DFT results

compound	system	theory	remark	reaction energy at infinite separation of the adsorbed species [eV]
elementary step SiH3CH3* → CH3* + SiH3* on Ru/Si-terminated RuSi(110) in the CsCl structure, precovered with 14.4 Si nm⁻²	slab area 0.97 × 10⁻¹⁴ cm² per cell	optB88-vdW//rev-vdW-DF2	not checked against measurements; the surface itself rearranges; the layer rearranges into a higher form than its reference, and a lower one may exist	-0.54